Calculated properties

Within ωB97M-V/SMD//B3LYP-D4 with no outer waters, the aqueous conversion of [In(C6H18N4)(H2O)2]³⁺ (distorted octahedral, singlet, ligand bound by 4 amine N) to [In(C6H19N4)(OH)(H2O)2]³⁺ (octahedral, singlet, ligand bound by 3 amine N, protonated at amine N) (balanced by liquid water; ligand, in any protonation state: triethylenetetramine) (remark: not checked against measurements) is found to have a change in standard Gibbs free energy at 25 °C of 10.6 kJ/mol. the aqueous conversion of [Hf(C7H4O3)(H2O)6]²⁺ (square antiprismatic, singlet, ligand bound by 1 carboxyl O and 1 phenolic O) to [Hf(C7H5O3)(OH)(H2O)5]²⁺ (dodecahedral, singlet, ligand bound by 2 carboxyl O, protonated at phenolic O) (balanced by liquid water; ligand, in any protonation state: salicylate) was studied in r2SCAN-D4/SMD//B3LYP-D4 with no outer waters (remark: not checked against measurements), where its change in standard Gibbs free energy at 25 °C equals -3.4 kJ/mol. Within PBE0-D3(BJ)/SMD//B3LYP-D4 with no outer waters, the aqueous conversion of [Pt(CH2N5)(OH)(H2O)2] (square planar, singlet, ligand bound by 1 ring N) to [Pt(CH3N5)(OH)2(H2O)] (square planar, singlet, ligand bound by 1 ring N, protonated at ring N) (balanced by liquid water; ligand, in any protonation state: 5-aminotetrazolate) (remark: not checked against measurements) is found to have a change in standard Gibbs free energy at 25 °C of 5.0 kJ/mol. Within ωB97M-V/SMD//B3LYP-D4 with no outer waters, the aqueous conversion of [Ti(C2H8O7P2)(OH)2(H2O)2]²⁺ (octahedral, singlet, ligand bound by 2 phosphoryl O, protonated at alcohol O and phosphoryl O ×4) to [Ti(C2H6O7P2)(H2O)5]²⁺ (pentagonal bipyramidal, singlet, ligand bound by 2 phosphoryl O, protonated at alcohol O and phosphoryl O ×2) (balanced by liquid water; ligand, in any protonation state: 1-hydroxyethane-1,1-diphosphonate) (remark: not checked against measurements) is found to have a change in standard Gibbs free energy at 25 °C of 38.1 kJ/mol. Within ωB97M-V/SMD//B3LYP-D4 with no outer waters, the aqueous conversion of [TeO2(C2H4NO2)2(OH)]⁻ (distorted octahedral, singlet, ligand bound by 2 amine N and 1 carboxyl O) to [TeO(C2H4NO2)2(OH)3]⁻ (octahedral, singlet, ligand bound by 2 amine N) (balanced by liquid water; ligand, in any protonation state: glycinate) (remark: not checked against measurements) is found to have a change in standard Gibbs free energy at 25 °C of 7.9 kJ/mol. the aqueous conversion of [La(NH2OH)(OH)(H2O)6]²⁺ (square antiprismatic, singlet, ligand bound by 1 amine N, protonated at O on N) to [La(NH2O)(H2O)6]²⁺ (dodecahedral, singlet, ligand bound by 1 O on N and 1 amine N) (balanced by liquid water; ligand, in any protonation state: hydroxylamine) was studied in ωB97M-V/SMD//B3LYP-D4 with 12 explicit outer waters and a learned potential's vibrations (remark: not checked against measurements; unsure by about 10 kJ/mol), where its change in standard Gibbs free energy at 25 °C equals 14.0 kJ/mol. Within ωB97M-V/SMD//B3LYP-D4 with no outer waters, the aqueous conversion of [MoO2(C4H4O5)(OH)(H2O)]⁻ (distorted octahedral, singlet, ligand bound by 1 alcohol O and 1 carboxyl O, protonated at carboxyl O) to [MoO2(C4H4O5)(OH)]⁻ (trigonal bipyramidal, singlet, ligand bound by 1 alcohol O and 1 carboxyl O, protonated at carboxyl O) (balanced by liquid water; ligand, in any protonation state: L-malate) (remark: not checked against measurements) is found to have a change in standard Gibbs free energy at 25 °C of 0.2 kJ/mol. Within LC-ωPBE-D3(BJ)/SMD//B3LYP-D4 with no outer waters, the aqueous conversion of [WO2(C2HO4)(C2O4)(OH)]²⁻ (distorted octahedral, singlet, ligand bound by 3 carboxyl O, protonated at carboxyl O) to [WO2(C2O4)2]²⁻ (octahedral, singlet, ligand bound by 4 carboxyl O) (balanced by liquid water; ligand, in any protonation state: oxalate) (remark: not checked against measurements) is found to have a change in standard Gibbs free energy at 25 °C of -22.9 kJ/mol.